{"compound": "CaIr2In2", "space_group": "I4/mmm", "system": "+3% uniaxial strain along [001], other dimensions held", "method": "SevenNet-0 (machine-learned potential)", "E(ε) − E(0) [meV/atom]": 10.84, "uniaxial normal stress (compression negative) [GPa]": 5.082}
{"compound": "CaScS2", "space_group": "R-3m", "method": "r2SCAN meta-GGA", "density of states N(E) averaged over approximately E_F ± 0.2 eV [states/eV per atom]": 0.418, "avg. Fermi velocity v_F [10⁵ m/s]": 5.190, "modulus of rigidity (Hill average) [GPa]": 57.09, "VRH-averaged elastic modulus E [GPa]": 138.9, "elastic constant C11 [GPa]": 152.5, "elastic constant C12 [GPa]": 38.31}
{"compound": "Gd3SbO7", "space_group": "Cmcm", "method": "HSE06 hybrid DFT", "net spin moment [μ_B/atom]": 1.91}
{"compound": "TiNb11", "space_group": "Cmmm", "system": "-3% uniaxial strain along [100]", "method": "r2SCAN meta-GGA", "cell volume per atom [Å³/atom]": 17.9}
{"compound": "C16H10HgN4S4", "space_group": "C2", "method": "HSE06+D3", "computed band gap E_g [eV]": 3.61}
{"compound": "C15 PuNi2", "space_group": "Fd-3m", "method": "r2SCAN meta-GGA", "density of states N(E) averaged over approximately E_F ± 0.2 eV [states/eV per atom]": 1.409, "spin polarization near E_F [%]": 67.62, "max. atomic spin moment m_s [Bohr magnetons]": 4.886}
{"compound": "GeSc4STe6", "space_group": "P-3m1", "method": "r2SCAN+rVV10", "mass per unit volume [g/cm³]": 5.200, "average nearest-neighbor distance [angstrom]": 2.851, "lattice parameter a [angstrom]": 4.060, "mean Sc-site bond distance (CN = 6) [angstrom]": 2.880}
{"compound": "MgCr5Se8", "space_group": "F-43m", "method": "GGA-PBEsol", "net spin moment [μ_B/atom]": 1.14}
{"compound": "RhSbS", "space_group": "Pmn2_1", "method": "r2SCAN meta-GGA", "remark": "doubtful: the gap is so narrow that the bands may be crossed or inverted", "computed E_g^dir [eV]": 1.032}
{"compound": "Rb3CrO8", "space_group": "I-42m", "system": "on the lattice of K3CrO8", "method": "GGA-PBEsol", "max. atomic spin moment m_s [Bohr magnetons]": 1.079, "MAE (positive for easy axis) [meV/atom]": 0.002, "magnetocrystalline anisotropy constant K (K > 0 for an easy axis) [MJ/m³]": 0.025, "orbital part of the moment on the most strongly magnetic element [Bohr magnetons]": -0.029}
{"compound": "Rb3KCa2Pb2", "space_group": "Pm", "method": "MS0", "cell volume per atom [Å³/atom]": 53.3}
{"compound": "Hf3VN", "space_group": "Pm-3m", "method": "GGA-PBEsol", "Poisson's ratio (Hill)": 0.256, "polycrystalline P-wave velocity [km s⁻¹]": 5.099, "isotropic aggregate V_S [km s⁻¹]": 2.919, "θ_D from elastic constants [K]": 379.4}
{"compound": "Bi3InS6", "space_group": "R-3m", "system": "R-3m order with 17% unlike pairs", "method": "rev-vdW-DF2", "CBM effective mass [mₑ]": 0.19}
{"compound": "InGeO3", "space_group": "P-31m", "method": "SevenNet-l3i5 (machine-learned potential)", "remark": "without LO-TO splitting", "ω_max(Γ) [1/cm]": 671}
{"compound": "InTe2", "space_group": "P-3m1", "method": "MACE-MPA-0 (machine-learned potential)", "cell volume per atom [Å³/atom]": 30.8}
{"compound": "HfZrTi2Ni4Si4", "space_group": "Cm", "system": "+1.6% uniaxial strain along [100]", "method": "r2SCAN meta-GGA", "cell volume per atom [Å³/atom]": 14.5}
{"compound": "Ru4Pd4Ni", "space_group": "I4/mmm", "system": "+3% uniaxial strain along [001]", "method": "DFT-LDA", "computed band gap E_g [eV]": 0.00}
{"compound": "Sc6Ru4CuAu", "space_group": "I4/mmm", "system": "+4.5% shear strain between [100] and [001]", "method": "r2SCAN meta-GGA", "average nearest-neighbor distance [angstrom]": 2.704, "minimum first-shell distance around Cu [angstrom]": 2.828, "distance from Cu to its farthest first-shell neighbor [angstrom]": 3.253}
{"compound": "Mn3TeO6", "space_group": "R-3", "method": "r2SCAN meta-GGA", "net spin moment [μ_B/atom]": 1.50}
{"compound": "Mg4Sn3", "space_group": "Immm", "system": "at 1 GPa", "method": "r2SCAN+SOC", "density of states N(E) averaged over approximately E_F ± 0.2 eV [states/eV per atom]": 0.364}
{"compound": "C12H9NOS2", "space_group": "P21/c", "system": "at 1 GPa", "method": "DD-r2SCANH", "computed band gap E_g [eV]": 4.34}
{"compound": "ordered Sn0.5Si2.5N4", "space_group": "Pm", "method": "PET-OMat-S (machine-learned potential)", "cell volume per atom [Å³/atom]": 11.5}
{"compound": "PbSnZn2Te4", "space_group": "R3m", "method": "GGA-PBEsol", "formation energy per atom [eV per atom]": -0.23}
{"compound": "NaAgTlAlS4", "space_group": "I-4", "method": "r2SCAN meta-GGA", "directionally averaged hole effective mass (harmonic mean) [mₑ]": 1.306}
{"compound": "ordered InP0.5As0.5", "space_group": "P-3m1", "system": "P-3m1 order with 25% unlike pairs", "method": "DFT-LDA", "density of states N(E) averaged over approximately E_F ± 0.4 eV [states/eV per atom]": 0.415}
{"compound": "LuOH", "space_group": "R-3m", "method": "r2SCAN+SOC", "CBM effective mass [mₑ]": 0.72}
{"compound": "α-yttrium pyrosilicate", "system": "-0.5% uniaxial strain along [001]", "method": "r2SCAN meta-GGA", "distance from Y to its farthest first-shell neighbor [angstrom]": 2.732, "mean transverse strain ε_trans [%]": 0.131}
{"compound": "TaVW2", "space_group": "Fm-3m", "method": "HSEsol", "density of states N(E) averaged over approximately E_F ± 0.2 eV [states/eV per atom]": 0.666, "avg. Fermi velocity v_F [10⁵ m/s]": 7.038}
{"compound": "body-centered tetragonal indium", "expt.": "refractive index 2.31 (at 1560 nm, 298 K)", "method": "AM05", "reflectance at 589 nm [%]": 88.23, "589 nm refractive index": 1.159, "extinction coefficient k at 589 nm": 5.891, "193 nm refractive index": 0.118, "extinction coefficient k at 193 nm": 1.748}
{"compound": "TaNbI6Br2", "space_group": "C2", "system": "+1.5% uniaxial strain along [010]", "method": "MN12-SX", "computed band gap E_g [eV]": 1.20}
{"compound": "C26H16Te2", "space_group": "P2_1/c", "method": "HSE06+D3", "cell volume per atom [Å³/atom]": 11.2}
{"compound": "Fe2Pt2Pd5", "space_group": "C2/m", "system": "spins alternating (110) planes", "method": "GGA-PBEsol", "net spin moment [μ_B/atom]": 0.00}